DFT results

bare Cu(111) vs. a-SiO₂ (4.1 OH/nm²), initial uptake of tetrakis(ethylmethylamido)hafnium after the inhibitor bis(dimethylamino)dimethylsilane (100 Pa; a full layer wherever it stays), precursor pressure of 10 Pa by transition-state theory on rev-vdW-DF2//r2SCAN+rVV10 (no better than guessing on published processes) (remark: this method missed its lab check on sticking probabilities; first steps on ideal surfaces, not a film's selectivity; one patch of a glass that a learned potential made; the slab has a lower form; this approach missed its lab check on selectivity; uptake on Cu(111) may be too high; uptake on SiO2 is rough) → log10 of the uptake rate on Cu(111) over that on SiO2 (150 °C) 15.6, log10 of the uptake rate on Cu(111) over that on SiO2 (250 °C) 14.5